Simulation summary

With DFT-PBEsol, we obtain for TlSe-type GaInSe₂ [I4/mcm, #140] (remark: without LO-TO splitting) a highest zone-center phonon frequency of 270 cm-1.
Calculations on tetragonal Cd₃Zn₂Te₅ [I4̄m2, #119] with vdW-DF2 yield a shear modulus (Hill average) of 13.58 GPa, a Young's modulus (Hill average) of 35.96 GPa, an elastic constant C11 of 51.43 GPa, an elastic constant C12 of 18.85 GPa, an elastic constant C13 of 29.97 GPa and an elastic constant C33 of 47.16 GPa.
Calculations on tetragonal ZnCd₃Mg₂Te₆ [P4̄m2, #115] with DFT-PBEsol (remark: doubtful) yield a static dielectric constant of 10.
With LAK, we obtain for cubic PtNiV₆ [Pm3̄, #200] a density of states within about 0.2 eV of the Fermi level of 1.252 states/eV per atom.
Calculations on Sn4CdSeTe4 [R3m] (on the lattice of Sn4GeSeTe4) with hybrid DFT (HSE06) yield a computed band gap of 0.2 eV.
Calculations on cubic MoGe [Pm3̄m, #221] (on the lattice of MoSi) with hybrid DFT (HSE06) (remark: without LO-TO splitting) yield a highest zone-center phonon frequency of 240 cm-1.
With SevenNet-l3i5 (machine-learned potential), we obtain for tetragonal GaPd₂Mg [P4/mmm, #123] an elastic constant C44 of 38.64 GPa, a Poisson's ratio (Hill average) of 0.396, a longitudinal speed of sound in a polycrystal of 4.531 km/s, a transverse speed of sound in a polycrystal of 1.878 km/s and an elastic Debye temperature of 253.9 K.
Calculations on Sc3Ru2Zn [P4/mmm] with HISS yield a computed band gap of 0.0 eV.
Calculations on TiP2O6F2 [P-3m1] (-1.5% biaxial strain in the (0001) plane) with SevenNet-l3i5+D3(BJ) (machine-learned potential) (remark: without LO-TO splitting) yield a highest zone-center phonon frequency of 1148 cm-1.
Calculations on tetragonal In₂AsN [P4/mmm, #123] (at 6 GPa) with PET-OMat-S (machine-learned potential) (remark: without LO-TO splitting) yield a highest zone-center phonon frequency of 268 cm-1.
With SevenNet-l3i5 (machine-learned potential), we obtain for tetragonal Pb₂CdMgSb₄ [I4̄, #82] a lowest optical phonon at the zone centre (negative if imaginary) of 30.13 cm⁻¹.
With rSCAN, we obtain for monoclinic GaAl₂Cd₃Sb₃Te₃ [Cm, #8] (remark: doubtful: it includes the strain energy of another functional's geometry) an energy of mixing from CdAlSbTe and CdGaSbTe in the R3m structure of 0.983 meV/atom.
With DFT (r2SCAN), we obtain for trigonal GeSi₅ [P3m1, #156] a lattice constant a of 3.871 Å, a lattice constant c of 9.477 Å, a density of 2.877 g/cm³, a mean distance to the nearest neighbour of 2.360 Å, a shortest distance from Si to its first shell of neighbours of 2.349 Å and a longest distance from Si to its first shell of neighbours of 2.403 Å.
Calculations on cubic Au₃As [Pm3̄m, #221] with M11 yield a computed smallest direct gap of 5.681 eV.
Calculations on HfTi2SiC4 [P3m1] (+1.6% biaxial strain in the (0001) plane) with r2SCAN+D3(BJ)-ATM yield an energy relative to the unstrained cell of 5.215 meV/atom and a mean in-plane stress, positive in tension of 3.959 GPa.
Calculations on MgCd3Te4 [C2/m] with hybrid DFT (HSE06) (remark: doubtful: the cells may differ in a second way, such as a distortion that only some of them made, so their differences needn't come from the stated change) yield a computed smallest direct gap of 0.578 eV.
Calculations on BaSr2Au3O6 [C2/m] with SevenNet-0 (machine-learned potential) yield a volume of 22 Å³/atom.
With DFT (r2SCAN), we obtain for tetragonal RhPdTi₂La [I4mm, #107] a formation energy of -0.6 eV/atom.
Calculations on tetragonal In₂CuAgTe₄ [I4̄2m, #121] (-2% biaxial strain in the (001) plane) with DFT (r2SCAN) yield a computed smallest direct gap of 0.265 eV.
With r2SCAN+rVV10, we obtain for monoclinic RbCsH₄As₂ [Pm, #6] a volume of 26 Å³/atom.
With GFN1-xTB (tight binding), we obtain for tetragonal Al₂GaP₃ [I4̄m2, #119] (+1.2% uniaxial strain along [001]) a volume of 22 Å³/atom.
With DFT-PBEsol, we obtain for orthorhombic PdO₂F [C222₁, #20] a bulk modulus of 76 GPa.
With DFT-PBEsol, we obtain for SbGa3N3As [P3m1] (remark: without LO-TO splitting) a highest zone-center phonon frequency of 655 cm-1.
With optB88-vdW, we obtain for PbSi6C2Ge5 [R3m] a density of states within about 0.4 eV of the Fermi level of 0.079 states/eV per atom.